Computed values

## Mg2CuGaSe4 [I-42m], +0.8% uniaxial strain along [110]
PBEsol results
E_strained − E_unstrained: 0.293 meV atom⁻¹
longitudinal stress in uniaxial tension (+) or compression (−): 0.493 GPa

## ScBiS₂ [No. 15], -0.8% strain applied along the [010] axis
MACE-MPA-0 (machine-learned potential) results
E_strained − E_unstrained: 0.219 meV atom⁻¹
longitudinal stress in uniaxial tension (+) or compression (−): -0.368 GPa

## Na₂NiZnO₄ [No. 10], uniaxial [100] strain of +2.4%, laterally clamped
HSE06 results
E_strained − E_unstrained: 4.263 meV atom⁻¹
longitudinal stress in uniaxial tension (+) or compression (−): 5.472 GPa

## Cu₃AgCl₄ [No. 121], under biaxial strain of -1.6% in the (001) plane
PBEsol results
E_strained − E_unstrained: 0.807 meV atom⁻¹
direction-averaged in-plane stress σip (positive for tension): -0.401 GPa

## TiTaGaC [P-3m1], +1.5% biaxial strain in the (0001) plane
MACE-MPA-0 (machine-learned potential) results
E_strained − E_unstrained: 6.316 meV atom⁻¹
direction-averaged in-plane stress σip (positive for tension): 4.654 GPa

## ordered Hf₁.₅Ti₀.₅Pd [No. 99], under biaxial strain of -2.4% in the (001) plane
HSE12s results
remark: doubtful
E_strained − E_unstrained: 12.70 meV atom⁻¹

## α-CuInSe₂, -0.8% strain applied along the [110] axis
PET-MAD-S 1.6 (machine-learned potential) results
E_strained − E_unstrained: 0.275 meV atom⁻¹
longitudinal stress in uniaxial tension (+) or compression (−): -0.448 GPa

## MgCdPt₂In₂ [No. 115], under biaxial strain of +1% in the (001) plane
HSEsol results
remark: doubtful
E_strained − E_unstrained: 1.082 meV atom⁻¹

## InGaAlN₃ [No. 156], under biaxial strain of -2% in the (112̄0) plane
r2SCAN results
E_strained − E_unstrained: 12.12 meV atom⁻¹
direction-averaged in-plane stress σip (positive for tension): -7.659 GPa

## TiSnPtS₆ [No. 156], applied [11̄00]–[112̄0] shear of +3.6%
rVV10 results
remark: doubtful: the cells may differ in a second way, such as a distortion that only some of them made, so their differences needn't come from the stated change
E_strained − E_unstrained: 4.050 meV atom⁻¹

## InBiTa₂O₈ [No. 2], under biaxial strain of -1.6% in the (001) plane
MACE-MPA-0 (machine-learned potential) results
E_strained − E_unstrained: 4.398 meV atom⁻¹
direction-averaged in-plane stress σip (positive for tension): -3.401 GPa

## RuCo₂NiSi₈ [No. 123], under biaxial strain of +1% in the (001) plane
r2SCAN results
E_strained − E_unstrained: 1.047 meV atom⁻¹
direction-averaged in-plane stress σip (positive for tension): 1.157 GPa

## Y₂In₂S [No. 166], +2% equibiaxial strain in (0001), other strain components zero
PET-MAD-S 1.6 (machine-learned potential) results
E_strained − E_unstrained: 7.188 meV atom⁻¹
direction-averaged in-plane stress σip (positive for tension): 2.088 GPa

## LiY₂AuO₂Te₂ [No. 115], uniaxial [100] strain of +2.4%, laterally clamped
PBEsol results
E_strained − E_unstrained: 4.760 meV atom⁻¹
longitudinal stress in uniaxial tension (+) or compression (−): 3.241 GPa

## ordered Mg₀.₂Zn₀.₈O [No. 139], under biaxial strain of +1.5% in the (100) plane
PET-OMAD-S (machine-learned potential) results
E_strained − E_unstrained: 4.202 meV atom⁻¹
direction-averaged in-plane stress σip (positive for tension): 4.569 GPa

## Nb₂O₂IBr₃ [No. 1], +3% strain applied along the [010] axis
CHGNet 0.3.0+D3(BJ) (machine-learned potential) results
remark: doubtful: it relaxed to a cell whose proportions differ from the given one's by over 8%
E_strained − E_unstrained: -15.47 meV atom⁻¹
longitudinal stress in uniaxial tension (+) or compression (−): 0.946 GPa